DFT results

We ran r2SCAN on the (331) surface of ScNi4Au (F-43m) and found that its surface energy is 2.14 J/m².

We ran r²SCAN+U+rVV10 on the (11-1) face of MnTaOF5·4H2O (P21, No. 4) and found that its surface energy is 0.24 J/m².

When the (100) face of orthorhombic Sb2Se3 is calculated with r²SCAN+rVV10, the surface energy is 0.21 J/m².

We ran r2SCAN on the (0001) face of hexagonal UPt3 and found that its surface energy is 1.37 J/m².

We ran r2SCAN on the (201) face of Cd3SiO5 (P4/nmm, No. 129) and found that its surface energy is 1.07 J/m².

When the (010) face of SrLaMgRuO6 (Pc, No. 7) is calculated with r2SCAN, the surface energy is 1.44 J/m².

We ran r2SCAN on the (211) face of TiPt8 (I4/mmm, No. 139) and found that its surface energy is 2.15 J/m².

We ran PBEsol on the (10-12) face of Ti3NbAl2 (P-3m1, No. 164) and found that its surface energy is 2.15 J/m².

When the (211) face of V6NiGa (Pm-3, No. 200) is calculated with r2SCAN, the surface energy is 2.47 J/m².

When the (100) face of Cs2PBr5 (I4mm, No. 107) is calculated with r2SCAN, the surface energy is 0.12 J/m².

When the (041) face of Tl4SI2 (Pbam, No. 55) is calculated with r²SCAN+rVV10, the surface energy is 0.20 J/m².

When the (10-11) face of CaAl2Si2-type BaMg2As2 (P-3m1, No. 164) is calculated with r2SCAN, the surface energy is 0.49 J/m².

When the (11-20) face of Mn6Si2B (P-62m, No. 189) is calculated with r2SCAN, the surface energy is 1.94 J/m².

We ran r2SCAN on the (113) face of FeNiPt6 (P4/mmm, No. 123) and found that its surface energy is 2.01 J/m².

When the (102) surface of SrIr2GaSi (P4/nmm) is calculated with r2SCAN, the surface energy is 1.38 J/m².

We ran r2SCAN on the (11-23) face of La3ScO6 (R-3, No. 148) and found that its surface energy is 0.99 J/m².

We ran r²SCAN+D4 on the (110) face of C2Te2F6 (P21/c, No. 14) and found that its surface energy is 0.08 J/m².

When the (11-1) face of ordered AgBTe0.5Se1.5 (C2, No. 5) is calculated with r2SCAN, the surface energy is 0.21 J/m².

When the (001) face of Rb3Hg4Bi2 (C2/m, No. 12) is calculated with PBEsol, the surface energy is 0.28 J/m².

We ran r2SCAN on the (001) face of ordered Hf0.8Ti0.2C (I4/m, No. 87) and found that its surface energy is 1.82 J/m².

When the (111) face of Sr3SiO5 (I4/mcm, No. 140) is calculated with r2SCAN, the surface energy is 1.12 J/m².

When the (010) face of ScHfSi2 (P21/m, No. 11) is calculated with r2SCAN, the surface energy is 1.62 J/m².

When the (10-11) face of ternary skutterudite Co2Sn3Se3 (spin-restricted) is calculated with r2SCAN, the surface energy is 0.83 J/m².

We ran r²SCAN+rVV10 on the (310) face of P2O3F4 (Pcca, No. 54) and found that its surface energy is 0.17 J/m².

When the (10-10) face of Cs3OBr (P63/mmc, No. 194) is calculated with r²SCAN+rVV10, the surface energy is 0.17 J/m².

We ran r2SCAN on the (01-12) face of LaMg2Ni9 (R-3m, No. 166) and found that its surface energy is 1.82 J/m².

We ran r2SCAN on the (11-20) face of Ni4AlGe3 (R3, No. 146) (spin-restricted) and found that its surface energy is 1.04 J/m².

We ran PBEsol on the (112) face of CuAuSn (I4/mmm, No. 139) and found that its surface energy is 0.85 J/m².

When the (0001) face of ScInS2 (P63/mmc, No. 194) is calculated with r2SCAN (remark: may be polar), the surface energy is 0.58 J/m².

When the (310) surface of CaCuBi (F-43m) is calculated with r2SCAN, the surface energy is 0.83 J/m².

We ran r2SCAN on the (210) face of TiNiSi-type MnNiSi and found that its surface energy is 1.81 J/m².

We ran r2SCAN on the (001) face of LiY2AlO (P4/mmm, No. 123) and found that its surface energy is 1.28 J/m².